DFT results

amorphous InGaZnO4 of low density (5.24 g/cm³), O atom (bonded to 1 In, 1 Ga and 2 Zn; 2.55 Å from the defect) at an O vacancy (charge 0; the missing O was bonded to 1 In, 1 Ga and 2 Zn; nearest metals Ga at 1.5 Å, In at 1.9 Å, Zn at 2.4 Å, Zn at 2.5 Å and Zn at 3.6 Å) | LAK on r2SCAN geometries (remark: such values missed their lab check; a learned potential made the glass) | quadrupole coupling C_Q of ¹⁷O: 3.53 MHz